Simulation summary

amorphous HfSiO4, reaction Si-O + CH3OH → Si-OCH3 + H-O of one molecule with one Si-O bond, lowest found in a search over such bonds | rev-vdW-DF2 on r2SCAN+rVV10 geometries (remark: barely checked against measurements; a learned potential made the glass; probably about 0.2 eV too low, to judge by coupled cluster on molecules; the search is unsure in glasses with a metal; the molecule may have easier ways to react; the attacked bond doesn't fully break) | transition state energy ETS (referenced to the free gas and pristine glass): 0.44 eV
C vacancy near the interface of nitridated SiO2 with the polar faces of 4H-SiC, 3.2 Å into the 4H-SiC from interface 2, the C face, (000-1), of 4H-SiC against nitrided SiO2, at a site bonded to 4 Si, Fermi level at the VBM of 4H-SiC, against graphite | hybrid DFT (HSE06) (remark: one site in one model; includes a wider rearrangement of the stack; the carrier is trapped on other atoms nearby; involves a charge that breaks a bond of the interface's own; not checked against measurements) | formation energy of the defect with charge q = +1: 2.16 eV | formation energy of the defect with charge q = 0: 3.43 eV
amorphous InGaZnO4 of low density (5.24 g/cm³), O atom (of a hydroxyl; neighbours Zn at 1.97 Å (which has 4 O), In at 2.12 Å (4 O), In at 2.49 Å (6 O); H at 0.975 Å; 0.97 Å from the defect) at interstitial H (charge +1; as a hydroxyl; nearest metals Zn at 2.4 Å, In at 2.6 Å, In at 2.9 Å, In at 3.1 Å and Ga at 3.2 Å), 1 eV broadening, energy scale calibrated to ZnO's measured peak | LAK with a full core hole on r2SCAN geometries (remark: such values missed their lab check; a learned potential made the glass) | O K-edge absorption onset at a cross section of 0.25 Mb: 533.54 eV | intensity-weighted mean energy of the O K-edge absorption (528–548 eV): 539.18 eV | O K-edge XAS peak position (1st of 2 peaks): 535.7 eV | O K-edge XAS peak position (peak 2 of 2): 541.4 eV
bare Ir(111), reaction RuCp2 → C10H9Ru* + H* (dissociative adsorption), 1.02 nm² cell | RPBE//r2SCAN+rVV10 (remark: not checked against measurements) | pre-reaction adsorption energy, negative when bound: 0.44 eV | reaction energy ΔE, separated reactants → product: 0.47 eV | energy of reaction from isolated reactants to product, at the best site identified: 0.68 eV